First-principles data

[rev-vdW-DF2] bare Ni(111) surface, ordered monolayer of the alkyne C10H18 (R-C≡CH → RCC* + ½ H2, R = octyl), 5.5 molecules per nm², 2 per cell (remark: not checked against measurements; uncertain by about 0.2 μB): adsorption-induced change in the spin magnetic moment of the ferromagnetic slab = -1.2 μB per molecule